## Ca$_{2}$Cu$_{4}$SeO$_{3}$ (#8)
PBEsol results
G$_{Hill}$: 28.87 GPa
VRH Young's modulus: 77.95 GPa
Hill-averaged Poisson ratio: 0.350
isotropic aggregate V$_{P}$: 4.740 km/s
polycrystalline transverse sound velocity: 2.276 km/s
θ$_{D}$^el: 318.1 K

## YSc2AlN4 (Pmmm)
PBEsol results
min. optical phonon freq. at Γ (imag. as negative): -156.9 cm⁻¹

## ZrHfGeS$_{6}$ (#156)
rVV10 results
mean atomic volume: 22 Å3/atom

## Ti$_{2}$InC MAX phase
PBEsol+DMFT results
maximum long-time d-shell magnetic moment in the paramagnetic phase: 0.098 μB
largest instantaneous d-shell magnetic moment: 1.558 μB
quasiparticle mass enhancement factor m*/m$_{b}$: 1.113